formula  symmetry  theory  electron effective mass [electron masses]
AcPaS₄  P4/mmm  r²SCAN+rVV10  2.30
double perovskite BiO₆SmSr₂  -  r2SCAN  0.58
Cu(CO)(HSO4)  P21/c  r²SCAN+rVV10  4.30
KPuSe₃Zn  Cmcm  r²SCAN+rVV10  4.20
C6H8BKN4  Cmc21  r²SCAN+rVV10  2.10
C₁₀H₁₉Br₂N₃  P2₁  r²SCAN+rVV10  5.40
K₂SnTe₄U  P2/m  r²SCAN+rVV10  7.60
F₆Fr₂RbSc  Fm3̄m  r2SCAN  0.42
F₆GeZn  Fm3̄m  r2SCAN  0.45
KCd2IO6  R3  r2SCAN  0.34
KCd(CO3)F  P-6c2  r2SCAN  0.57
CsPu3F9  Amm2  r2SCAN  13.00
KHCO₃  P2₁/c  r²SCAN+rVV10  0.84
C₃H₁₃Cl₂N₃OPt  P1̄  r²SCAN+rVV10  2.80
F₆MgOs  R3̄  r2SCAN  21.00
BiInO₃  C2/c  r2SCAN  0.83